First-principles data

crystal; symmetry; method; bulk elastic modulus [GPa]
cubic spinel CdIn₂O₄; -; r2SCAN; 147
CdMg₂Te₃; No. 9; r2SCAN+rVV10; 40